DFT results

The band of the Si-O stretch of OH bonded to Si (mixed with the bend of OH bonded to Si; the lower in wavenumber of 2 such; one mode per cell) at the reacting site after the step O-MoCl4* + BEt3 → O-MoEtCl3* + BEt2Cl (earlier: MoCl5 binds at O-H and loses Cl as HCl) on hydroxylated α-cristobalite SiO₂(101) (single silanols, 4.9 OH/nm²) (1.6 nm² cell) was studied in r²SCAN+rVV10 (remark: not checked against measurements; the product may have lower forms), where its IR intensity per cell with the field normal to the surface equals 10 km/mol.